DFT results

| crystal | symmetry | system | method | calculated band gap [eV] | measured |
|---|---|---|---|---|---|
| BaTiO3 | Amm2 | +3% biaxial strain parallel to (001) | mBJ | 2.9 | unstrained BaTiO3 (perovskite, P4mm): band gap 3.3 eV (approximate) |
| Na2SiO3 | Cmc21 | +2.4% biaxial strain in the (010) plane | revPBE | 4.1 | - |
| rock salt NaBr | Fm-3m | - | PBE0 | 6.0 | band gap 7.5 eV (NaCl structure) |
| TiMo | R-3m | - | r²SCAN | 0.0 | - |